Calculated properties

triclinic CuAl7 (space group #2) / SCAN / average DOS within approximately ±0.2 eV of the Fermi level 0.336 states/eV per atom
Ba3LaC4 (space group I4/mmm), on the lattice of Ba3LaO4 / GGA-PBEsol (remark: doubtful: a missing or small moment may come from starting with too little spin, or none) / average DOS within approximately ±0.2 eV of the Fermi level 0.885 states/eV per atom
tetragonal MgScTi (space group #107) / HSEsol / average DOS within approximately ±0.2 eV of the Fermi level 0.380 states/eV per atom / ⟨vF⟩ 4.651 10⁵ m/s
orthorhombic NbWIrCu (space group #25) / DFT-LDA / average DOS within approximately ±0.2 eV of the Fermi level 0.629 states/eV per atom / ⟨vF⟩ 4.235 10⁵ m/s
trigonal Sn3Se4Te2 (space group #156), at 2 GPa / r2SCAN+D3(BJ)-ATM+SOC / average DOS within approximately ±0.2 eV of the Fermi level 0.163 states/eV per atom
orthorhombic TaNbGe (space group #69), +1% uniaxial strain along [001] / GGA-PBEsol / average DOS within approximately ±0.2 eV of the Fermi level 0.658 states/eV per atom / strain energy per atom 1.395 meV per atom / uniaxial stress (tension positive) 2.570 GPa
orthorhombic LaYPd2 (space group #38) / r2SCAN+SOC / average DOS within approximately ±0.2 eV of the Fermi level 0.637 states/eV per atom / ⟨vF⟩ 4.566 10⁵ m/s
cubic ScRhCuAl (space group #216) / r²SCAN / average DOS within approximately ±0.2 eV of the Fermi level 0.521 states/eV per atom / ⟨vF⟩ 5.604 10⁵ m/s / direction-averaged Drude plasma frequency 5.526 eV / orientationally averaged ρλ figure of merit 9.542 10⁻¹⁶ Ω m²
Sc3CuGa2AlGe2 (space group Amm2) / r²SCAN / average DOS within approximately ±0.2 eV of the Fermi level 0.428 states/eV per atom
tetragonal Ti2NbSi2 (space group #127), +1.5% uniaxial strain along [110] / r2SCAN+SOC / average DOS within approximately ±0.2 eV of the Fermi level 0.447 states/eV per atom / strain energy per atom 2.979 meV per atom / uniaxial stress (tension positive) 4.019 GPa
HfNiSi4 (space group R-3m) / MS0 (remark: doubtful: the average over energy may be far from the value at the Fermi level itself, and can even change the other way) / average DOS within approximately ±0.2 eV of the Fermi level 0.295 states/eV per atom
B19 TiPt (space group Pmma) / HSE / average DOS within approximately ±0.2 eV of the Fermi level 0.647 states/eV per atom / ⟨vF⟩ 4.382 10⁵ m/s
orthorhombic Ga2Al2PBi3 (space group #38) / optB86b-vdW / average DOS within approximately ±0.2 eV of the Fermi level 0.104 states/eV per atom
cubic BaLa3Pd (space group #221), on the lattice of BaSr3Pd / GGA-PBEsol / average DOS within approximately ±0.2 eV of the Fermi level 2.398 states/eV per atom
orthorhombic MoPt2 (space group #71), -1.5% uniaxial strain along [100], other dimensions held / HSE / average DOS within approximately ±0.2 eV of the Fermi level 0.471 states/eV per atom / ⟨vF⟩ 6.699 10⁵ m/s / strain energy per atom 5.774 meV per atom / uniaxial stress (tension positive) -8.660 GPa
trigonal CaScCu2Si2 (space group #164), on the lattice of CaScCu2Ga2 / HSE / average DOS within approximately ±0.2 eV of the Fermi level 0.255 states/eV per atom
orthorhombic Hf3TaN4 (space group #25), +2.25% uniaxial strain along [100] / HSE / average DOS within approximately ±0.2 eV of the Fermi level 0.269 states/eV per atom
orthorhombic BaCaAuAg (space group #38) / HSE / average DOS within approximately ±0.2 eV of the Fermi level 0.569 states/eV per atom / ⟨vF⟩ 4.871 10⁵ m/s
tetragonal CdSn3Se4 (space group #123) / HSE03 / average DOS within approximately ±0.2 eV of the Fermi level 0.057 states/eV per atom / isotropic shear modulus μ (Hill approximation) 28.38 GPa / Hill-averaged Young's modulus 72.24 GPa / single-crystal elastic constant C11 87.42 GPa / single-crystal elastic constant C12 49.25 GPa / single-crystal elastic constant C13 19.42 GPa
TiWSi2C4 (space group P3m1) / r2SCAN+SOC / average DOS within approximately ±0.2 eV of the Fermi level 0.360 states/eV per atom
tetragonal CaAuSi3 (space group #107) / N12 / average DOS within approximately ±0.2 eV of the Fermi level 0.263 states/eV per atom
tetragonal MoIrNiZn (space group #119), on the lattice of TaIrNiZn / HSE / average DOS within approximately ±0.2 eV of the Fermi level 0.154 states/eV per atom / spin polarisation in the vicinity of the Fermi level 52.34 % / maximum spin magnetic moment on a single atom 0.806 μ_B
rhombohedral PtNiGe2Si2 (space group #166) / AM05 / average DOS within approximately ±0.2 eV of the Fermi level 0.334 states/eV per atom
hexagonal SnCN2 (space group #194) / r²SCAN / average DOS within approximately ±0.2 eV of the Fermi level 0.038 states/eV per atom